Relaxed structures from a DFT study of Sn(NMe2)4 adsorbed on bare Ni(111)

They can include metastable forms and reference structures, such as a clean host or a free molecule. Learned potentials proposed many of the starting structures, and made any amorphous part.

A slab (C8H24N4Ni64Sn, net moment 49.4 μB), relaxed in r2SCAN+rVV10 with the first 32 atoms held:
101
Lattice="9.8011 0 0 -4.9006 8.488 0 0 0 30" pbc="T T F"
Ni 0 1.415 5
Ni 2.45 1.415 5
Ni 4.901 1.415 5
Ni 7.351 1.415 5
Ni -1.225 3.537 5
Ni 1.225 3.537 5
Ni 3.675 3.537 5
Ni 6.126 3.537 5
Ni -2.45 5.659 5
Ni 0 5.659 5
Ni 2.45 5.659 5
Ni 4.901 5.659 5
Ni -3.675 7.781 5
Ni -1.225 7.781 5
Ni 1.225 7.781 5
Ni 3.675 7.781 5
Ni 1.225 0.707 7.001
Ni 3.675 0.707 7.001
Ni 6.126 0.707 7.001
Ni 8.576 0.707 7.001
Ni 0 2.829 7.001
Ni 2.45 2.829 7.001
Ni 4.901 2.829 7.001
Ni 7.351 2.829 7.001
Ni -1.225 4.951 7.001
Ni 1.225 4.951 7.001
Ni 3.675 4.951 7.001
Ni 6.126 4.951 7.001
Ni -2.45 7.073 7.001
Ni 0 7.073 7.001
Ni 2.45 7.073 7.001
Ni 4.901 7.073 7.001
Ni -1.209 2.135 8.986
Ni 1.233 2.122 8.985
Ni 3.691 2.116 8.98
Ni 6.144 2.131 9.007
Ni 2.465 4.239 8.982
Ni 4.931 4.231 9.01
Ni 7.352 4.229 9.006
Ni 0.007 4.256 9.006
Ni -3.645 6.35 8.989
Ni -1.202 6.341 9.007
Ni 1.224 6.347 9.005
Ni 3.692 6.354 8.99
Ni -4.882 8.483 8.99
Ni -2.433 8.475 8.982
Ni 0.016 8.479 8.979
Ni 2.465 8.483 8.986
Ni 0.028 1.401 10.977
Ni 2.465 1.401 10.97
Ni 4.904 1.394 10.95
Ni 7.393 1.389 10.951
Ni -1.198 3.529 10.965
Ni 1.253 3.504 10.954
Ni 3.686 3.511 10.955
Ni -2.431 5.645 10.973
Ni 2.502 5.651 10.964
Ni 4.924 5.671 10.96
Ni -3.652 7.774 10.976
Ni -1.219 7.787 10.951
Ni 1.267 7.795 10.952
Ni 3.71 7.774 10.973
Ni 6.13 3.501 11.17
Ni 0.049 5.681 11.154
N 6.011 3.406 13.142
H 2.392 5.527 13.092
N 0.286 5.804 13.107
H 6.833 1.472 13.337
H -0.872 1.593 13.321
H 3.917 3.703 13.27
H 1.419 4.038 13.325
Sn -1.752 4.586 13.295
H -0.569 7.719 13.341
H 1.21 7.698 13.32
H 5.06 1.537 13.44
H 4.904 5.188 13.389
H -2.668 7.562 13.367
C 1.469 5.108 13.563
C 5.995 2.066 13.709
C 4.863 4.127 13.665
C 0.307 7.148 13.657
H 0.645 1.886 14.173
C -0.457 1.926 14.279
C -2.996 7.237 14.361
H -4.102 7.27 14.352
N -0.936 3.235 14.639
H 1.613 5.217 14.648
N -2.481 5.933 14.689
H 6.062 2.099 14.806
H 4.809 4.054 14.76
H 0.322 7.128 14.757
H 9.069 1.175 15.038
H -2.66 7.996 15.087
H 0.802 3.546 15.815
C -0.286 3.715 15.838
C -3.029 5.45 15.937
H -0.462 4.782 15.983
H 5.684 5.609 16
H 6.966 4.384 16.068
H -0.667 3.19 16.729
H -2.583 5.979 16.795

A slab (C8H24N4Ni64Sn, net moment 49.3 μB), relaxed in r2SCAN+rVV10 with the first 32 atoms held:
101
Lattice="9.8011 0 0 -4.9006 8.488 0 0 0 30" pbc="T T F"
Ni 0 1.415 5
Ni 2.45 1.415 5
Ni 4.901 1.415 5
Ni 7.351 1.415 5
Ni -1.225 3.537 5
Ni 1.225 3.537 5
Ni 3.675 3.537 5
Ni 6.126 3.537 5
Ni -2.45 5.659 5
Ni 0 5.659 5
Ni 2.45 5.659 5
Ni 4.901 5.659 5
Ni -3.675 7.781 5
Ni -1.225 7.781 5
Ni 1.225 7.781 5
Ni 3.675 7.781 5
Ni 1.225 0.707 7.001
Ni 3.675 0.707 7.001
Ni 6.126 0.707 7.001
Ni 8.576 0.707 7.001
Ni 0 2.829 7.001
Ni 2.45 2.829 7.001
Ni 4.901 2.829 7.001
Ni 7.351 2.829 7.001
Ni -1.225 4.951 7.001
Ni 1.225 4.951 7.001
Ni 3.675 4.951 7.001
Ni 6.126 4.951 7.001
Ni -2.45 7.073 7.001
Ni 0 7.073 7.001
Ni 2.45 7.073 7.001
Ni 4.901 7.073 7.001
Ni -1.21 2.121 8.977
Ni 1.236 2.116 8.977
Ni 3.687 2.112 8.975
Ni 6.138 2.136 9.015
Ni 2.463 4.237 8.977
Ni 4.938 4.235 9.014
Ni 7.356 4.224 8.993
Ni 0.003 4.259 9.015
Ni 1.221 6.346 9.011
Ni -3.663 6.37 8.994
Ni -1.202 6.353 8.991
Ni 3.692 6.355 8.973
Ni -4.87 8.472 9.013
Ni -2.452 8.459 9.014
Ni 0.009 8.479 8.973
Ni 2.463 8.48 8.985
Ni 4.906 1.401 10.941
Ni -1.19 3.509 10.943
Ni -2.43 5.639 10.904
Ni 2.478 5.636 10.944
Ni 4.898 5.646 10.936
Ni -1.2 7.789 10.931
Ni 0.025 1.411 10.952
Ni 2.469 1.413 10.957
Ni 7.379 1.391 10.961
Ni 1.254 3.518 10.961
Ni 3.683 3.518 10.959
Ni 1.256 7.782 10.957
Ni 3.682 7.771 10.956
Ni 6.152 3.53 11.212
Ni 0.021 5.656 11.207
Ni -3.664 7.76 11.211
N 6.242 3.544 13.247
N -0.05 5.805 13.214
N -3.668 7.602 13.223
H 6.669 1.468 13.333
Sn -2.421 5.637 13.335
H 1.612 7.122 13.287
H 8.088 2.523 13.4
H 4.26 4.24 13.437
H 4.389 6.412 13.36
H 0.027 7.914 13.363
H 2.763 0.537 13.541
H 4.432 2.484 13.516
H 1.121 1.19 13.6
H 0.124 3.731 13.558
H 4.12 8.14 13.621
C 7.049 2.425 13.736
H 1.635 4.624 13.736
C 0.586 7.03 13.694
C 4.9 3.438 13.816
C 4.823 7.312 13.811
C 1.742 0.321 13.873
C 0.55 4.673 13.918
H 7.044 2.341 14.83
H 0.67 7.052 14.787
H 4.896 3.477 14.914
H 4.905 7.158 14.896
H 1.724 0.227 14.966
H 0.387 4.747 15.003
N -2.474 5.738 15.413
H -1.422 7.566 15.39
H 6.45 3.895 15.901
C -1.657 6.741 16.06
C -2.659 4.622 16.31
H -0.701 6.336 16.436
H -1.719 4.099 16.561
H -2.186 7.161 16.93
H 6.715 4.98 17.259

A slab (C8H24N4Ni64Sn, net moment 38.7 μB), relaxed in rev-vdW-DF2 with the first 32 atoms held:
101
Lattice="9.8913 0 0 -4.9457 8.5661 0 0 0 30.276" pbc="T T F"
Ni 0 1.428 5.046
Ni 2.472 1.428 5.046
Ni 4.946 1.428 5.046
Ni 7.419 1.428 5.046
Ni -1.236 3.57 5.046
Ni 1.236 3.57 5.046
Ni 3.709 3.57 5.046
Ni 6.182 3.57 5.046
Ni -2.473 5.711 5.046
Ni 0 5.711 5.046
Ni 2.473 5.711 5.046
Ni 4.946 5.711 5.046
Ni -3.709 7.853 5.046
Ni -1.236 7.853 5.046
Ni 1.236 7.853 5.046
Ni 3.709 7.853 5.046
Ni 1.236 0.714 7.065
Ni 3.709 0.714 7.065
Ni 6.182 0.714 7.065
Ni 8.655 0.714 7.065
Ni 0 2.855 7.065
Ni 2.472 2.855 7.065
Ni 4.946 2.855 7.065
Ni 7.419 2.855 7.065
Ni -1.236 4.997 7.065
Ni 1.236 4.997 7.065
Ni 3.709 4.997 7.065
Ni 6.182 4.997 7.065
Ni -2.473 7.138 7.065
Ni 0 7.138 7.065
Ni 2.473 7.138 7.065
Ni 4.946 7.138 7.065
Ni 1.236 2.143 9.067
Ni 3.711 2.136 9.062
Ni -1.228 2.154 9.075
Ni 6.189 2.153 9.097
Ni -0.002 4.302 9.107
Ni 2.477 4.281 9.062
Ni 4.966 4.271 9.1
Ni 7.405 4.267 9.112
Ni -3.689 6.414 9.076
Ni -1.218 6.402 9.108
Ni 1.226 6.411 9.09
Ni 3.719 6.419 9.066
Ni -4.938 8.564 9.074
Ni -2.467 8.555 9.066
Ni 0.005 8.56 9.059
Ni 2.48 8.565 9.064
Ni 4.932 1.409 11.04
Ni 7.443 1.408 11.049
Ni 3.696 3.555 11.045
Ni 2.499 5.713 11.044
Ni -1.245 7.864 11.049
Ni 1.257 7.865 11.038
Ni 0.007 1.422 11.071
Ni 2.467 1.419 11.066
Ni 1.246 3.548 11.051
Ni -1.23 3.564 11.095
Ni -2.472 5.705 11.097
Ni 4.95 5.727 11.053
Ni -3.703 7.85 11.07
Ni 3.723 7.851 11.069
Ni 6.152 3.526 11.307
Ni 0.044 5.745 11.308
N 5.984 3.416 13.263
N 0.215 5.836 13.261
H 3.882 3.717 13.381
Sn -1.848 4.625 13.442
H 2.316 5.528 13.387
H 6.813 1.472 13.471
H 8.936 1.638 13.469
H 1.319 4.036 13.493
H 4.874 5.211 13.504
H -2.731 7.613 13.482
H -0.607 7.782 13.472
H 5.031 1.544 13.6
H 1.173 7.702 13.617
C 5.975 2.076 13.849
C 4.831 4.144 13.783
C 1.364 5.101 13.781
C 0.225 7.173 13.854
H 0.526 1.91 14.412
H -4.215 7.34 14.422
C -0.587 1.949 14.461
C -3.102 7.299 14.473
N -1.082 3.255 14.83
N -2.61 5.99 14.837
H 4.78 4.063 14.886
H 1.409 5.172 14.885
H 6.058 2.138 14.953
H 0.13 7.106 14.957
H 8.987 1.18 15.198
H -2.784 8.065 15.213
H 0.615 3.557 16.086
C -0.484 3.716 16.066
C 6.676 5.522 16.068
H 5.578 5.684 16.082
H 6.866 4.452 16.229
H -0.677 4.785 16.234
H -0.898 3.158 16.933
H -2.804 6.074 16.94

A slab (C8H24N4Ni64Sn, net moment 39.3 μB), relaxed in vdW-DF2 with the first 32 atoms held:
101
Lattice="10.2343 0 0 -5.1172 8.8632 0 0 0 31.326" pbc="T T F"
Ni 0 1.478 5.221
Ni 2.558 1.478 5.221
Ni 5.118 1.478 5.221
Ni 7.676 1.478 5.221
Ni -1.279 3.693 5.221
Ni 1.279 3.693 5.221
Ni 3.837 3.693 5.221
Ni 6.397 3.693 5.221
Ni -2.558 5.909 5.221
Ni 0 5.909 5.221
Ni 2.558 5.909 5.221
Ni 5.118 5.909 5.221
Ni -3.837 8.125 5.221
Ni -1.279 8.125 5.221
Ni 1.279 8.125 5.221
Ni 3.837 8.125 5.221
Ni 1.279 0.738 7.31
Ni 3.837 0.738 7.31
Ni 6.397 0.738 7.31
Ni 8.955 0.738 7.31
Ni 0 2.954 7.31
Ni 2.558 2.954 7.31
Ni 5.118 2.954 7.31
Ni 7.676 2.954 7.31
Ni -1.279 5.17 7.31
Ni 1.279 5.17 7.31
Ni 3.837 5.17 7.31
Ni 6.397 5.17 7.31
Ni -2.558 7.386 7.31
Ni 0 7.386 7.31
Ni 2.558 7.386 7.31
Ni 5.118 7.386 7.31
Ni 0.006 0.002 9.383
Ni 7.682 0.006 9.37
Ni -1.275 2.245 9.399
Ni 1.273 2.222 9.375
Ni 3.834 2.213 9.365
Ni 6.4 2.238 9.417
Ni 2.555 4.434 9.366
Ni 5.14 4.42 9.42
Ni 7.658 4.418 9.448
Ni -0.013 4.457 9.437
Ni -3.81 6.633 9.4
Ni -1.264 6.618 9.441
Ni 1.258 6.633 9.406
Ni 3.849 6.645 9.371
Ni -2.555 8.852 9.375
Ni 0.001 8.856 9.364
Ni 0.001 1.477 11.447
Ni 2.54 1.469 11.443
Ni 5.084 1.454 11.405
Ni 7.693 1.464 11.423
Ni 1.281 3.674 11.427
Ni 3.803 3.678 11.409
Ni 2.591 5.918 11.406
Ni 5.116 5.928 11.428
Ni -3.838 8.125 11.449
Ni -1.297 8.139 11.425
Ni 1.303 8.15 11.403
Ni 3.85 8.13 11.444
Ni -1.288 3.702 11.523
Ni -2.56 5.896 11.524
Ni 6.31 3.627 11.796
Ni 0.085 5.971 11.793
N 6.17 3.544 13.819
N 0.235 6.049 13.811
H 6.948 1.57 14.031
H 4.071 3.89 14.05
Sn -1.909 4.779 14.04
H 2.34 5.728 14.034
H -0.567 8.013 14.023
H 9.116 1.722 14.103
H 1.353 4.25 14.071
H 5.074 5.356 14.078
H -2.737 7.821 14.138
H 5.193 1.685 14.241
H 1.189 7.918 14.237
C 6.151 2.192 14.434
C 5.032 4.309 14.386
C 1.385 5.299 14.375
C 0.237 7.401 14.428
H 0.426 2.01 14.913
C -0.672 2.034 15.048
H -4.25 7.518 14.999
C -3.149 7.502 15.096
H 6.287 2.269 15.522
N -1.165 3.349 15.467
H 5.045 4.26 15.481
H 1.375 5.351 15.47
N -2.632 6.19 15.494
H 0.099 7.321 15.514
H 9.314 1.275 15.807
H -2.881 8.261 15.849
H 0.601 3.651 16.648
C -0.491 3.79 16.695
C -3.269 5.73 16.735
H 5.872 5.862 16.72
H 7.179 4.679 16.925
H -0.692 4.841 16.902
H -0.851 3.199 17.552
H -2.89 6.314 17.589
